Simulation summary

rutile TiO2 (P42/mnm); revPBE (remark: doubtful: it includes the strain energy of another functional's geometry); relative energy (anatase structure taken as zero) 43.85 meV per atom